Computed values

formula	case	functional	remark	projectile depth d(t = 95.3 fs) [Å]	projectile depth d(t = 122.4 fs) [Å]
single free-standing layer of hexagonal BN	one impact of a neutral 15 eV Ar atom, 0° (normal) incidence, 0.71 Å from B and 0.73 Å from N, both at zero depth, 0 K, depth below the topmost host atom, negative for positions above it	r2SCAN molecular dynamics	one trajectory, not a mean	-1.93	-2.58